Calculated properties

With r2SCAN, we obtain for Co₂ScK₃O₆ in Pnnm a magnetic moment of 0.00 μB/atom.

With LDA, we obtain for PtCoMnV in Pmmm a magnetic moment of 0.28 μB/atom.

In the lab, unstrained Mn4N (Pm-3m) shows a saturation moment per atom of 0.2 μB (0 K). Calculations on Mn4N in Pm-3m (+3% biaxial strain in the (110) plane) with LDA yield a magnetic moment of 0.31 μB/atom.

With rev-vdW-DF2, we obtain for TlMoOCl₄ in C2 a magnetic moment of 0.14 μB/atom.

With HSE06, we obtain for Fe₃Pb₄O₈F in P4/mmm (under an applied pressure of 3 GPa) a magnetic moment of 0.94 μB/atom.

With PBEsol, we obtain for Bi₄CrTe₇ in C2/m (biaxial ε_∥ = +0.8%, (010) plane) a magnetic moment of 0.33 μB/atom.

Calculations on Fe₃GeO₄ in I4̄2m (under an applied pressure of 1.5 GPa) with LDA+U (remark: not the ground state) yield a magnetic moment of 1.50 μB/atom.

With HSE06, we obtain for Ba2MnWO6 in C2/m (on the lattice of Sr2MnWO6) a magnetic moment of 0.50 μB/atom.

Experimentally, AlFe3 (Fm-3m) has a saturation moment per atom of 1.3 μB. With vdW-DF-cx, we obtain for AlFe₃ in Fm3̄m a magnetic moment of 1.45 μB/atom.

Calculations on Zn₃Mn₂Zr in P4/mmm with N12 yield a magnetic moment of 0.00 μB/atom.

With PBEsol, we obtain for MnPdPt2Ni2 in P2/m a magnetic moment of 0.00 μB/atom.

Calculations on NdSCl in P4/nmm with r2SCAN yield a magnetic moment of 1.00 μB/atom.

Calculations on Pt₃V₂S₄Se₆ in P3m1 with HSE06+D3(BJ) yield a magnetic moment of 0.14 μB/atom.

With WC, we obtain for AlFeGe in I4mm a magnetic moment of 0.32 μB/atom.

With HSE06, we obtain for Nb5CoZn4 in P4/mmm (on the lattice of Hf5CoZn4) a magnetic moment of 0.26 μB/atom.

Calculations on Ti₂CrTe₄ in C2/m (uud spin arrangement) with HSE06 yield a magnetic moment of 0.10 μB/atom.

With r2SCAN, we obtain for NbFeLaBaO₆ in I4̄ a magnetic moment of 0.40 μB/atom.

With PBEsol, we obtain for CuPdPtCo in P4mm (120° spiral spin structure) a magnetic moment of 0.00 μB/atom.

Calculations on PdGdMg₂ in I4/mmm with LDA+U (remark: doubtful: it relaxed to a cell whose proportions differ from the given one's by over 8%) yield a magnetic moment of 0.00 μB/atom.

With HISS, we obtain for IrCo5Ag2 in Amm2 (-0.5% uniaxial strain along [001]) a magnetic moment of 1.34 μB/atom.

Calculations on alpha-MnMoO4-type VCrO₄ with EV93 yield a magnetic moment of 0.50 μB/atom.

Calculations on Co₄Ni₃ in I4/mmm with r2SCAN yield a magnetic moment of 1.35 μB/atom.

Calculations on Au₂Cr in Pnma with vdW-DF (remark: not the ground state) yield a magnetic moment of 1.34 μB/atom.

With HSE06, we obtain for MoO₂ in Pa3̄ ([001]–[110] shear strain: +2.4%) a magnetic moment of 0.67 μB/atom.

Calculations on NiO in Fm-3m with HSEsol (remark: not the ground state) yield a magnetic moment of 1.00 μB/atom.

Calculations on Fe₃Ta₂Nb in P4/mmm with WC yield a magnetic moment of 0.46 μB/atom.

Calculations on RuNi6Pd2 in Immm with r2SCAN (remark: doubtful) yield a magnetic moment of 0.81 μB/atom.

Calculations on Fe2CoSn in F-43m with WC yield a magnetic moment of 1.31 μB/atom.

With PBEsol, we obtain for Fe4Co3Mn in I4/mmm a magnetic moment of 2.15 μB/atom.

Calculations on NiCo₅Al₂ in I4/mmm with BEEF-vdW yield a magnetic moment of 0.85 μB/atom.

With r2SCAN, we obtain for In₂Ce₂La in Imm2 (+1.6% axial strain in the [100] direction) a magnetic moment of 0.39 μB/atom.

Calculations on RhFeZr₂ in Cmmm with PBEsol yield a magnetic moment of 0.18 μB/atom.